With r2SCAN + transition-state theory, we obtain for interstitial H in amorphous In-Ga-Mg oxide (In:Ga:Mg = 1:1:1) (154-atom sample no. 5) (remark: a learned potential made the glass; not checked against measurements) a ratio of the proton's diffusivity to the deuteron's (at 100 °C) of 1.5, a ratio of the proton's diffusivity to the deuteron's (at 200 °C) of 1.4, a ratio of the proton's diffusivity to the deuteron's (at 300 °C) of 1.3 and a ratio of the proton's diffusivity to the deuteron's (at 400 °C) of 1.3.
With r2SCAN + transition-state theory, we obtain for a-Ga2O3:H_i (structure 5, 180 atoms per cell) (remark: a learned potential made the glass; not checked against measurements) a ratio of the proton's diffusivity to the deuteron's (at 100 °C) of 1.5.
With r2SCAN + transition-state theory, we obtain for interstitial hydrogen in amorphous indium gallium zinc oxide (In:Ga:Zn = 3:1:2) (structure 3, 168 atoms per cell) (remark: a learned potential made the glass; not checked against measurements) a ratio of the proton's diffusivity to the deuteron's (at 100 °C) of 3.0, a ratio of the proton's diffusivity to the deuteron's (at 200 °C) of 2.1, a ratio of the proton's diffusivity to the deuteron's (at 300 °C) of 1.8 and a ratio of the proton's diffusivity to the deuteron's (at 400 °C) of 1.7.
With r2SCAN + transition-state theory, we obtain for interstitial H in amorphous In-Sn-Zn oxide (In:Sn:Zn = 1:1:1) (150-atom sample no. 2) (remark: a learned potential made the glass; not checked against measurements) a ratio of the proton's diffusivity to the deuteron's (at 100 °C) of 3.1, a ratio of the proton's diffusivity to the deuteron's (at 200 °C) of 2.5, a ratio of the proton's diffusivity to the deuteron's (at 300 °C) of 2.2 and a ratio of the proton's diffusivity to the deuteron's (at 400 °C) of 1.9.
Calculations on interstitial H in amorphous In-Zn oxide (In:Zn = 2:1) (168-atom sample no. 1) with r2SCAN + transition-state theory (remark: a learned potential made the glass; not checked against measurements) yield a ratio of the proton's diffusivity to the deuteron's (at 100 °C) of 3.1, a ratio of the proton's diffusivity to the deuteron's (at 200 °C) of 2.2, a ratio of the proton's diffusivity to the deuteron's (at 300 °C) of 1.8 and a ratio of the proton's diffusivity to the deuteron's (at 400 °C) of 1.6.